Calculated properties

Q: What does r2SCAN meta-GGA give for SnSe$_3$ (space group P2$_1$/m, monoclinic)?
A: The average volume per atom is 29 A^3/atom.

Task: estimate the DFT (PBEsol) result for CdZn$_3$S$_2$Se$_2$ (space group Cm, monoclinic) (remark: without LO-TO splitting).
Answer: ω$_{max}$(Γ) 317 cm-1

Q: What does r2SCAN meta-GGA give for a neutral silicon vacancy (V$_{Si}$) (14-fold site) in HfMoSi$_4$ (space group P4/mmm, tetragonal) (supercell of 24 atoms)?
A: The density of electronic states g(E) within roughly 0.4 eV on either side of the Fermi level is 0.387 states/eV per atom.

Q: What does r2SCAN meta-GGA give for Ga$_2$Al$_3$ (space group R$\bar{3}$m, rhombohedral)?
A: The lattice constant a is 2.891 angstrom, the c-axis length is 33.95 angstrom, the mass density is 4.468 g/cm^3, the average nearest-neighbor distance is 2.804 angstrom and the minimum nearest-neighbour distance is 2.789 angstrom.

Q: What does DFT-LDA give for the (11-20) surface of Ti2Cr2CN3 (space group R-3m) (7.4 Å film) (remark: doubtful)?
A: The WF is 4.2 eV.

Task: estimate the HSE06 hybrid DFT result for substitutional tin on the gallium site (Sn$_{Ga}$) (11-fold site) in TiIrGa$_5$ (space group P4/mmm, tetragonal) (1 out of 20) (remark: doubtful: the cells may differ in a second way, such as a distortion that only some of them made, so their differences needn't come from the stated change).
Answer: density of electronic states g(E) within roughly 0.4 eV on either side of the Fermi level 0.245 states/eV per atom

Q: What does DFT (PBEsol) give for a (110) slab of In$_2$GaAlS$_6$ (space group C2/c, monoclinic) (film 8.3 angstroms in thickness)?
A: The ionization potential is 6.2 eV.

Task: estimate the HISS result for Li$_3$Ag$_2$Cu (space group Amm2, orthorhombic).
Answer: density of electronic states g(E) within roughly 0.4 eV on either side of the Fermi level 0.252 states/eV per atom

Q: What does SG4 give for a neutral hydrogen interstitial defect (H$_{i}$) in La$_5$Ga$_2$Sn (space group I4/mcm, tetragonal) (supercell of 32 atoms)?
A: The density of electronic states g(E) within roughly 0.4 eV on either side of the Fermi level is 1.129 states/eV per atom.

Q: What does HSE06 hybrid DFT give for substitutional hafnium on the copper site (Hf$_{Cu}$) (site 1 of 2) in kesterite-type Cu$_2$ZnSnSe$_4$ (1 out of 10)?
A: The computed electronic gap between occupied and empty levels is 0.000 eV.

Task: estimate the r2SCAN+D3(BJ)-ATM result for neutral interstitial zinc (Zn$_{i}$) in SrZnO$_2$ (space group P3$_1$21, trigonal) (36-site supercell, all Δμ = 0 relative to the elemental phases).
Answer: defect formation enthalpy ΔH$_f$ 2.4 eV

Task: estimate the SevenNet-l3i5 (machine-learned potential) result for BaLaAu$_4$ (space group I$\bar{4}$m2, tetragonal).
Answer: average volume per atom 28 A^3/atom

Q: What does revTPSS give for K$_2$ThAu$_2$Te$_4$ (space group C2/m, monoclinic)?
A: The direction-averaged hole mass m$_h$ (harmonic mean) is 0.447 m0.

Task: estimate the HISS result for a (001) slab of SrAgVTe$_3$ (space group P2$_1$/m, monoclinic) (film 9.4 angstroms in thickness).
Answer: net magnetic moment μ 0.3 Bohr magnetons per atom

Task: estimate the HSE06 hybrid DFT result for the (110) surface of Co2P2O7 (space group C2/m) (10.0 Å film).
Answer: average nearest-neighbor distance 1.619 angstrom, film thickness measured between the outermost atomic centers 9.083 angstrom and minimum nearest-neighbour distance 1.511 angstrom

Task: estimate the HSE06 hybrid DFT result for GaAl4NAs4 (space group Cm).
Answer: computed largest gap near E$_F$ 1.257 eV and computed electronic gap between occupied and empty levels 1.257 eV

Task: estimate the HSE12s result for substitutional platinum on the copper site (Pt$_{Cu}$) in MgHfCu$_4$ (space group F$\bar{4}$3m, cubic) (1 out of 16).
Answer: density of electronic states g(E) within roughly 0.4 eV on either side of the Fermi level 0.357 states/eV per atom

Task: estimate the r2SCAN meta-GGA result for a 2D form of ZrMo$_2$Se$_4$Te$_2$ (space group Cm, monoclinic) (1L) (remark: doubtful).
Answer: CBM depth below vacuum 5.0 eV

Task: estimate the HSE06 hybrid DFT result for a neutral sulfur vacancy (V$_{S}$) (next to 4 Zn) in Mg$_2$CdZn$_3$S$_6$ (space group Cm, monoclinic) (supercell of 24 atoms).
Answer: computed largest gap near E$_F$ 2.403 eV and computed electronic gap between occupied and empty levels 2.403 eV

Task: estimate the HSE06 hybrid DFT result for BaSrPo2 (space group P4/mmm).
Answer: average volume per atom 43 A^3/atom

Q: What does AM05 give for Hf$_2$Co$_3$Al (space group P6$_3$/mmc, hexagonal)?
A: The density of electronic states g(E) within roughly 0.4 eV on either side of the Fermi level is 0.921 states/eV per atom.

Task: estimate the DFT-LDA result for BaPd$_2$Al (space group R$\bar{3}$m, rhombohedral).
Answer: density of electronic states g(E) within roughly 0.4 eV on either side of the Fermi level 0.451 states/eV per atom

Task: estimate the PBEsol+DMFT result for Cu2NiSiO5 (space group C2/m).
Answer: computed E$_g$ 3.4 eV

Task: estimate the r2SCAN meta-GGA result for HfTiRu (space group Cmcm, orthorhombic).
Answer: computed E$_g$ 0.0 eV

Task: estimate the PET-OMat-S (machine-learned potential) result for neutral zinc on the lanthanum site (Zn$_{La}$) in La$_2$Pt$_4$Zn$_3$Al (space group P$\bar{4}$m2, tetragonal) (30-site supercell, all Δμ = 0 relative to the elemental phases).
Answer: defect formation enthalpy ΔH$_f$ 2.9 eV

Task: estimate the HSE06 hybrid DFT result for a (10$\bar{1}$1) slab of RaAs$_2$O$_6$ (space group P$\bar{3}$1m, trigonal) (film 10.4 angstroms in thickness).
Answer: average nearest-neighbor distance 1.890 angstrom, film thickness measured between the outermost atomic centers 9.308 angstrom and minimum nearest-neighbour distance 1.668 angstrom

Task: estimate the HSEsol result for substitutional manganese on the cadmium site (Mn$_{Cd}$) (next to 1 Se and 3 Te) in Cd$_2$Hg$_2$SeTe$_3$ (space group Pm, monoclinic) (1 out of 8).
Answer: computed electronic gap between occupied and empty levels 0.155 eV, total magnetization of the cell 5 μB and max. atomic spin moment m$_s$ 4.522 μB

Q: What does HSE06 hybrid DFT give for substitutional germanium on the aluminum site (Ge$_{Al}$) (site 5 of 5) in Ag$_3$Al$_5$ (space group P4mm, tetragonal) (1 out of 20)?
A: The density of electronic states g(E) within roughly 0.4 eV on either side of the Fermi level is 0.292 states/eV per atom.

Task: estimate the HSE06 hybrid DFT result for a (11$\bar{2}$0) slab of CsRbCd$_2$P$_2$ (space group P$\bar{3}$m1, trigonal) (film 8.8 angstroms in thickness).
Answer: surface energy 0.4 J/m^2

Task: estimate the DFT (PBEsol) result for Cr$_4$MoWS$_4$Se$_8$ (space group Cm, monoclinic).
Answer: net magnetic moment μ 0.0 Bohr magnetons per atom

Task: estimate the DFT (PBEsol) result for Ir substituting for Mo in A15 Mo3Si (space group Pm-3n) (1 in 24).
Answer: substitution energy E$_{sub}$ 1.0 eV

Q: What does DFT (PBEsol) give for NiAs-type AlAs?
A: The density of electronic states g(E) within roughly 0.4 eV on either side of the Fermi level is 0.243 states/eV per atom.